DFT results

At the r2SCAN on HSE06 geometries level, the complex formed by Cu at an interstitial site and a Mg-for-Hf substitution in monoclinic hafnium dioxide (P21/c) (charge 0, spin 1/2, about C1 symmetry, nucleus: O with 1 Cu at 1.93 Å and 3 Hf at 2.12 to 2.19 Å, 1.93 Å from the atom with the most spin) (remark: in a test radical the isotropic part was over 25% off the all-electron value) shows an isotropic ¹⁷O hyperfine coupling a of -33.7 MHz and an axial ¹⁷O hyperfine coupling b (A∥ = a + 2b) of -16.4 MHz. According to hybrid DFT (HSE06), the complex formed by a Ge-for-Al substitution and a F-for-O substitution in sapphire (aluminium oxide) (charge -1, spin 1/2, about C1 symmetry, nucleus: O with 4 Al at 1.88 to 1.96 Å, 2.91 Å from the atom with the most spin) (remark: this charge is never the stable one) has an isotropic ¹⁷O hyperfine coupling a of -55.5 MHz, an axial ¹⁷O hyperfine coupling b (A∥ = a + 2b) of -5.36 MHz, a quadrupole coupling eQVzz/h of ¹⁷O of 2.65 MHz, a field-gradient asymmetry η of 0.21, a net spin on the atom (in its Voronoi cell) of 0.054 electrons and a net s spin on the atom (in its PAW sphere) of 0.006 electrons. According to hybrid DFT (HSE06), vanadium (V, which isn't a vacancy) on Zr's site in monoclinic ZrO2 (P21/c) (charge -2, spin 3/2, about C1 symmetry, nucleus: O with 2 Zr at 2.00 to 2.03 Å and 1 V at 2.09 Å, 2.09 Å from the atom with the most spin) has an isotropic ¹⁷O hyperfine coupling a of 1.70 MHz, an axial ¹⁷O hyperfine coupling b (A∥ = a + 2b) of 0.50 MHz, a quadrupole coupling eQVzz/h of ¹⁷O of -0.56 MHz, a field-gradient asymmetry η of 0.21, a net spin on the atom (in its Voronoi cell) of 0.032 electrons and a net s spin on the atom (in its PAW sphere) of -0.001 electrons. According to PBEsol on HSE06 geometries, the complex formed by the O vacancy and a P-for-Si substitution in hafnium(IV) silicate (I41/amd) (charge 0, spin 1/2, about Cs symmetry, nucleus: O with 1 Si at 1.63 Å and 2 Hf at 2.13 to 2.26 Å, 5.68 Å from the atom with the most spin) (remark: this charge is never the stable one) has an isotropic ¹⁷O hyperfine coupling a of -21.9 MHz, an axial ¹⁷O hyperfine coupling b (A∥ = a + 2b) of -1.03 MHz, a quadrupole coupling eQVzz/h of ¹⁷O of -2.76 MHz and a net spin on the atom (in its Voronoi cell) of 0.011 electrons. According to r2SCAN on HSE06 geometries, the complex formed by a Li-for-Zn substitution and an Ag-for-Zn substitution in zinc monoxide (charge 0, spin 1, about Cs symmetry, nucleus: O with 3 Zn at 2.01 to 2.02 Å and 1 Ag at 2.10 Å, 2.1 Å from the atom with the most spin) (remark: in a test radical the isotropic part was over 25% off the all-electron value) has an isotropic ¹⁷O hyperfine coupling a of -26.1 MHz and an axial ¹⁷O hyperfine coupling b (A∥ = a + 2b) of -20.7 MHz. According to PBEsol on HSE06 geometries, the complex formed by H at an interstitial site and a N-for-O substitution in hexagonal germanium oxide (charge +1, spin 1/2, about C1 symmetry, nucleus: O with 2 Ge at 1.74 to 1.75 Å, 3.28 Å from the atom with the most spin) has an isotropic ¹⁷O hyperfine coupling a of -1.56 MHz, an axial ¹⁷O hyperfine coupling b (A∥ = a + 2b) of -1.83 MHz, a quadrupole coupling eQVzz/h of ¹⁷O of -7.15 MHz and a net spin on the atom (in its Voronoi cell) of 0.010 electrons. At the hybrid DFT (HSE06) level, Li on Mg's site next to Na on Mg's site in MgO (Fm-3m) (charge -1, spin 1/2, about Cs symmetry, nucleus: O with 4 Mg at 2.03 to 2.16 Å and 1 Na at 2.26 Å, with the most spin) (remark: HSE06, which gave the structure, may spread the hole too far) shows an isotropic ¹⁷O hyperfine coupling a of -35.9 MHz, an axial ¹⁷O hyperfine coupling b (A∥ = a + 2b) of -108 MHz, a quadrupole coupling eQVzz/h of ¹⁷O of -14.0 MHz, a field-gradient asymmetry η of 0.08, a net spin on the atom (in its Voronoi cell) of 0.711 electrons and a net s spin on the atom (in its PAW sphere) of 0.010 electrons. According to DD-PBE0 on HSE06 geometries, the complex formed by the O vacancy and a Mg-for-Hf substitution in hafnium zirconate (Pc) (polar orthorhombic phase, Hf and Zr in alternate (001) planes, charge -1, spin 1/2, on the O site with 2 Hf and 1 Zr at a mean 2.11 Å, about C1 symmetry, nucleus: O with 2 Hf at 2.12 to 2.24 Å and 2 Zr at 2.15 to 2.23 Å, 2.23 Å from the atom with the most spin) has an isotropic ¹⁷O hyperfine coupling a of -11.1 MHz, an axial ¹⁷O hyperfine coupling b (A∥ = a + 2b) of -1.26 MHz, a quadrupole coupling eQVzz/h of ¹⁷O of -1.32 MHz and a net spin on the atom (in its Voronoi cell) of 0.010 electrons. At the r2SCAN on HSE06 geometries level, the complex formed by a Hf-for-Ga substitution and a Be-for-Ga substitution in monoclinic gallia (charge +1, spin 1/2, on the Ga site with 4 O at a mean 1.84 Å and the Ga site with 6 O at a mean 2.00 Å, about C1 symmetry, nucleus: O with 1 Be at 1.60 Å and 2 Ga at 1.83 to 1.94 Å, 2.66 Å from the atom with the most spin) (remark: in a test radical the isotropic part was over 25% off the all-electron value) shows an isotropic ¹⁷O hyperfine coupling a of -5.96 MHz and an axial ¹⁷O hyperfine coupling b (A∥ = a + 2b) of -7.68 MHz. According to r2SCAN on HSE06 geometries, Tc on Ti's site in tetragonal SrTiO3 (I4/mcm) (charge +2, spin 1/2, about C1 symmetry, nucleus: O with 1 Tc at 1.82 Å, 1 Ti at 2.21 Å and 2 Sr at 2.73 Å, 1.82 Å from the atom with the most spin) (remark: some of the distortion may be the host's own; in a test radical the isotropic part was over 25% off the all-electron value) has an isotropic ¹⁷O hyperfine coupling a of 3.26 MHz and an axial ¹⁷O hyperfine coupling b (A∥ = a + 2b) of -2.15 MHz. At the DD-PBE0 on HSE06 geometries level, the complex formed by a Ga-for-Si substitution and an As-for-Si substitution in α-quartz silicon(IV) oxide (charge -1, spin 1/2, about C1 symmetry, nucleus: O with 1 Si at 1.62 Å and 1 As at 1.88 Å, 1.88 Å from the atom with the most spin) (remark: this charge is never the stable one) shows an isotropic ¹⁷O hyperfine coupling a of -107 MHz, an axial ¹⁷O hyperfine coupling b (A∥ = a + 2b) of -45.2 MHz and a net spin on the atom (in its Voronoi cell) of 0.255 electrons. According to r2SCAN on HSE06 geometries, Ni on Sn's site in rutile SnO2 (P42/mnm) (charge -2, spin 1, about D2h symmetry, nucleus: O with 2 Sn at 2.01 Å and 1 Ni at 2.08 Å, 2.08 Å from the atom with the most spin, mean of 2 alike) (remark: in a test radical the isotropic part was over 25% off the all-electron value) has an isotropic ¹⁷O hyperfine coupling a of -31.4 MHz and an axial ¹⁷O hyperfine coupling b (A∥ = a + 2b) of -3.10 MHz.